Computed values

With PBEsol, we obtain for AsBrNNa [R3m, no. 160] (lattice fixed to that of NaAsNCl) a calculated band gap of 1.04 eV. With LDA, we obtain for rhombohedral S2W ((10-10) biaxial strain, ε = -2%) a calculated band gap of 0.71 eV. In the lab, unstrained S2W (3R, R3m) shows an optical gap of 2.07 eV. Calculations on As7Ga8P [Cm, no. 8] (+3.6% shear, axes [001] and [010]) with HSE06@PBE yield a calculated band gap of 0.87 eV. With r²SCAN, we obtain for fluorite O2Zr a calculated band gap of 3.93 eV. Experimentally, O2Zr (Fm-3m) has a band gap of 5.8 eV (cubic fluorite, indirect).